Simulation summary

Within GGA-PBEsol, Nb₂WVS₈ (No. 65) is found to have a net magnetization of 0.1 μB/atom.
Hf₂Ti₂NbN₅ (No. 166) ((0001) in-plane biaxial strain of +2.4%) was studied in HSE, where its near-Fermi-level density of states (DOS, window half-width ≈ 0.2 eV) equals 0.262 states/eV per atom, its strain-induced change in total energy equals 18.01 meV/atom and its direction-averaged in-plane stress σ_ip (positive for tension) equals 11.20 GPa.
Within HSE, Mn4Co3Pd (P4/mmm) (remark: doubtful: it includes the strain energy of another functional's geometry) is found to have a formation energy of -0.1 eV atom⁻¹.
Within r2SCAN+rVV10, HfCrN (No. 129) is found to have a volume per atom of 12 Å3/atom.
Within GFN1-xTB (tight binding), Ga₂InP₂As (No. 25) is found to have a volume per atom of 24 Å3/atom.
Within r²SCAN, Al (Fm-3m) is found to have a calculated density of 2.813 g cm⁻³, a mean nearest-neighbor separation of 2.824 Å, a lattice parameter along the a axis of 3.994 Å and a shortest distance between aluminum and a neighbouring atom of 2.824 Å. When it is measured, the density is 2.7 g/cm³ (cast) and a = 4.049 Å (cubic).
SrAuTeF (No. 129) was studied in HSE, where its volume per atom equals 22 Å3/atom.
Within GGA-PBEsol, Zn₂GeAs₃ (No. 8) (remark: doubtful: it relaxed to a cell whose proportions differ from the given one's by over 8%) is found to have a volume per atom of 22 Å3/atom.
Tl2MgFCl3 (Immm) was studied in CHGNet 0.3.0 (machine-learned potential), where its lowest zone-centre optic mode frequency (negative when imaginary) equals -124.0 cm-1.
MgLaNi₄ (No. 216) (+3% biaxial (001) strain at constant perpendicular cell length) was studied in GGA-PBEsol, where its near-Fermi-level density of states (DOS, window half-width ≈ 0.2 eV) equals 1.019 states/eV per atom, its strain-induced change in total energy equals 19.71 meV/atom and its direction-averaged in-plane stress σ_ip (positive for tension) equals 7.008 GPa.
YTi2N3 (I4/mmm) (+1% biaxial strain in the (001) plane) was studied in r²SCAN, where its strain-induced change in total energy equals 3.109 meV/atom and its direction-averaged in-plane stress σ_ip (positive for tension) equals 4.653 GPa.
Cu2HgSnS3Te (Cm) was studied in optB88-vdW, where its theoretical band-gap energy equals 0.0 eV.
In2HfBr5I (I4mm) was studied in r2SCAN+rVV10, where its theoretical smallest direct gap equals 2.903 eV.
Within evGW0@r2SCAN, ScZn₃AlO₆ (No. 160) (under 3 GPa) is found to have a theoretical band-gap energy of 4.5 eV.
ZrNb₃Si₂ (No. 42) was studied in r²SCAN, where its volume per atom equals 17 Å3/atom.
Within HSE, Sc₆Cu₂Ga₃Sn (No. 107) is found to have a formation energy of -0.5 eV atom⁻¹.